Compound & Symmetry & System & Theory & Remark & Result \\
\hline
ScNbO4 (scandium niobium oxide) & #15 & - & MACE-MPA-0 (machine-learned potential) & - & volume 11.5 Å³/atom \\
Ga3P2As & C222 & neutral Ga-on-P antisite (site 3 of 3), 24-atom cell & HSE06 hybrid DFT & - & calculated widest gap near the Fermi level 0.821 eV; calculated gap between filled and empty levels 0.000 eV \\
intermetallic FeCo7 & #187 & (11-20)-oriented surface, thickness t = 3.7 Å & DFT-LDA & - & spin polarisation near the Fermi level -83.26 %; largest spin moment on one atom 2.847 μB \\
CaPtH4 & Immm & (100) surface, 5.8 Å film & HSE06 hybrid DFT & - & electron affinity 3.19 eV \\
δ1-MoN & - & point defect Br_N, 3.7% Br doping & DFT-LDA & - & density of states within about 0.4 eV of the Fermi level 0.581 states/eV per atom \\
ordered Hf0.75Ti0.25Se2 & #164 & - & r2SCAN+D3(BJ) & - & density 6.923 g/cm³; mean distance to the nearest neighbour 2.613 Å; lattice constant a 7.398 Å; lattice constant c 6.149 Å; mean distance from Hf to its 6 nearest neighbours 2.653 Å; mean distance from Ti to its 6 nearest neighbours 2.584 Å \\
Bi4SeS2 & #166 & point defect S_Se^0, 28-atom supercell, referenced to the pure elements & MACE-MPA-0 (machine-learned potential) & doubtful: it includes the strain energy of another functional's geometry & formation energy 0.05 eV \\
SrPtO3 (strontium platinum oxide) & #63 & - & MACE-MPA-0 (machine-learned potential) & - & volume 12.8 Å³/atom \\